| Crystal | Symmetry | Method | Remark | Excess enthalpy over a mechanical mixture of R3m BaTiO₃ and R3m PbTiO₃ [meV per atom] |
|---|---|---|---|---|
| BaPbTi₂O₆ | R3m, No. 160 | DFT-LDA | doubtful: it includes the strain energy of another functional's geometry | 1.502 |